formula & space group & method & result \\
\hline
IrPt4 & I4/m & GGA-PBEsol & energy of formation 0.05 eV/atom \\
In5Al2As4P3 & R3m & GGA-PBEsol & calculated smallest direct gap 0.273 eV \\
Ti$_4$AlAsN$_2$ & P$\bar{6}$m2 & r²SCAN & density of states within about 0.2 eV of the Fermi level 0.433 states/eV per atom \\
Ga1 Ge1 In1 Se3 & Fmm2, #42 & HISS & volume 23.0 Å³/atom \\